DFT results

When a Ga atom (bonded to 6 O; 3.62 Å from the defect) at interstitial H (charge -1; as H on metal; nearest metals In at 1.9 Å, In at 2.0 Å, Ga at 2.8 Å, Ga at 3.0 Å and In at 3.5 Å) in In-Ga-Zn oxide (amorphous, 3:2:1 metal atomic ratio) is calculated with LAK on r²SCAN geometries (remark: such values missed their lab check; a learned potential made the glass; the structure isn't a minimum in HSE06; usually not the lowest form at this charge), the ⁷¹Ga quadrupolar coupling constant C_Q is 8.2 MHz.